DFT results

tetragonal NbW2 (space group I4/mmm, No. 139)
functional: DFT-r2SCAN
interband imaginary permittivity ε″ at 3 eV: 21
interband imaginary permittivity ε″ at 5 eV: 24

orthorhombic Y4Pd3Ge (space group Pmm2, No. 25)
functional: DFT-r2SCAN
interband imaginary permittivity ε″ at 3 eV: 9.3
interband imaginary permittivity ε″ at 5 eV: 7.3

orthorhombic NbRuAs (space group Pnma, No. 62)
functional: DFT-r2SCAN
interband imaginary permittivity ε″ at 0.5 eV: 39
interband imaginary permittivity ε″ at 0.75 eV: 45
interband imaginary permittivity ε″ at 1 eV: 36
interband imaginary permittivity ε″ at 1.25 eV: 40
interband imaginary permittivity ε″ at 1.5 eV: 38
interband imaginary permittivity ε″ at 2 eV: 29

HfAg2Zn9 (space group R-3m)
functional: DFT-r2SCAN
interband imaginary permittivity ε″ at 0.5 eV: 61
interband imaginary permittivity ε″ at 0.75 eV: 36
interband imaginary permittivity ε″ at 1 eV: 31
interband imaginary permittivity ε″ at 1.25 eV: 33
interband imaginary permittivity ε″ at 1.5 eV: 34
interband imaginary permittivity ε″ at 2 eV: 27

hexagonal Mg2Cu3Ge (space group P6_3/mmc, No. 194)
functional: DFT-r2SCAN
interband imaginary permittivity ε″ at 0.5 eV: 26
interband imaginary permittivity ε″ at 0.75 eV: 14
interband imaginary permittivity ε″ at 1 eV: 19
interband imaginary permittivity ε″ at 1.25 eV: 33
interband imaginary permittivity ε″ at 1.5 eV: 35
interband imaginary permittivity ε″ at 2 eV: 28

rhombohedral PdAu2Sn4 (space group R-3m, No. 166)
functional: DFT-r2SCAN
interband imaginary permittivity ε″ at 3 eV: 10
interband imaginary permittivity ε″ at 5 eV: 5.0

Mg3Rh3Zn2B (space group P-62m)
functional: DFT-r2SCAN
interband imaginary permittivity ε″ at 3 eV: 20
interband imaginary permittivity ε″ at 5 eV: 6.5

BaCaPt4 (space group F-43m)
functional: DFT-r2SCAN
interband imaginary permittivity ε″ at 3 eV: 11
interband imaginary permittivity ε″ at 5 eV: 6.5

tetragonal CaMg4Au5 (space group P4/mmm, No. 123)
functional: DFT-r2SCAN
interband imaginary permittivity ε″ at 0.5 eV: 67
interband imaginary permittivity ε″ at 0.75 eV: 53
interband imaginary permittivity ε″ at 1 eV: 26
interband imaginary permittivity ε″ at 1.25 eV: 24
interband imaginary permittivity ε″ at 1.5 eV: 19
interband imaginary permittivity ε″ at 2 eV: 14

YPt2In7 (space group I4/mmm)
functional: DFT-r2SCAN
interband imaginary permittivity ε″ at 3 eV: 11
interband imaginary permittivity ε″ at 5 eV: 5.2

tetragonal Sr2PtCu3As4 (space group P-4m2, No. 115)
functional: DFT-r2SCAN
interband imaginary permittivity ε″ at 3 eV: 11
interband imaginary permittivity ε″ at 5 eV: 7.5

rhombohedral BaNiIr2 (space group R-3m, No. 166)
functional: DFT-r2SCAN
interband imaginary permittivity ε″ at 0.5 eV: 32
interband imaginary permittivity ε″ at 0.75 eV: 36
interband imaginary permittivity ε″ at 1 eV: 46
interband imaginary permittivity ε″ at 1.25 eV: 32
interband imaginary permittivity ε″ at 1.5 eV: 30
interband imaginary permittivity ε″ at 2 eV: 16

orthorhombic BaNi2Zn3 (space group Cmcm, No. 63)
functional: DFT-r2SCAN
interband imaginary permittivity ε″ at 3 eV: 10
interband imaginary permittivity ε″ at 5 eV: 5.8

Y4AuPSe2 (space group P2/m)
functional: DFT-r2SCAN
interband imaginary permittivity ε″ at 3 eV: 7.2
interband imaginary permittivity ε″ at 5 eV: 7.6

rhombohedral LaNiPdAl (space group R3m, No. 160)
functional: DFT-r2SCAN
interband imaginary permittivity ε″ at 3 eV: 9.1
interband imaginary permittivity ε″ at 5 eV: 5.8

cubic Rh7Sn (space group Fm-3m, No. 225)
functional: DFT-r2SCAN
interband imaginary permittivity ε″ at 0.5 eV: 130
interband imaginary permittivity ε″ at 0.75 eV: 63
interband imaginary permittivity ε″ at 1 eV: 56
interband imaginary permittivity ε″ at 1.25 eV: 48
interband imaginary permittivity ε″ at 1.5 eV: 42
interband imaginary permittivity ε″ at 2 eV: 23